formula, space group, system, theory, remark, result
monoclinic InGaZnO4 (IGZO), P2/m, "oxygen interstitial, ordered-cation model, N↑ − N↓ equivalent to 0 μB at q = +2 and 1 μB at q = +1", DFT (r2SCAN), one charge would lose its carrier to a band; one vibration describes it poorly; such values missed their lab check, "effective phonon energy ħΩ in charge state +2, along the +2/+1 configuration coordinate 35 meV; effective phonon energy ħΩ in charge state +1, along the +2/+1 configuration coordinate 27 meV"
α-cristobalite SiO2(101) surface with 4.9 single silanol groups per nm², -, "C atom (bonded to 3 H and O; one of 4 alike) of intact adsorbed Sn(OMe)4, surface coverage 0.61 nm⁻²", r2SCAN+rVV10, -, shortest C-H bond distance 1.09 Å; maximum bond distance r_max(C–H) 1.10 Å; C-O bond distance 1.43 Å; Δz above the uppermost heavy atom of the adsorbate-free surface 1.4 Å